First-principles data

Be9Te6Se2Br2 in Pmm2 by G₀W₀@r²SCAN → computed band gap by G0W0 3.24 eV